* Mo in Im-3m, #229, randomly distributed substitutional Ag on Mo sites, 6.0 for every 100 atomic sites of the perfect crystal: r2SCAN on PBEsol geometries estimated relative weight of Mo states in the Fermi-level PDOS 97 %, estimated relative weight of Ag states in the Fermi-level PDOS 3 %
* hydroxylated hexagonal (wurtzite) ZnO(10-10) with terminal OH at 3.0, bridging OH at 3.0 and H2O at 3.0 per nm², Si atom (in C3H9Si; bonded to 3 C, and to O of the surface) of the adsorbed product of the step O-H* + SiMe3(NMe2) → O-SiMe3* + HNMe2, at a coverage of 0.75/nm²: HSE06 ΔSCF on r2SCAN+rVV10 geometries (remark: its lab check passed, but had no case like this; the product may have lower forms) Si 2p3/2 core-level binding energy (CLBE, from the surface's pre-adsorption vacuum level, aligned to one measured peak) 105.12 eV